{"compound": "Fe2 Nb1 Ru2 Sn2 Zr1", "space_group": "P-4m2", "system": "(112) surface plane", "method": "r2SCAN+rVV10", "WF [eV]": 4.38}
{"compound": "O6 Rh2 Ru1", "space_group": "P42/mnm", "method": "r2SCAN meta-GGA", "remark": "the magnetic order is undecided", "maximum on-site magnetic moment [μ_B]": 0.26, "μ_0M_s [T]": 0.01, "magnitude of the spin polarisation of the Fermi-level density of states [%]": 45, "lowest energy among non-FM spin configurations, referenced to FM [meV per magnetic atom]": 3}
{"compound": "Ti5Si3C", "space_group": "P63/mcm", "method": "r2SCAN meta-GGA", "ΔE_f [eV/atom]": -0.87}
{"compound": "ScBeP", "space_group": "P63/mmc", "method": "r2SCAN meta-GGA", "ΔE_f [eV/atom]": -1.01}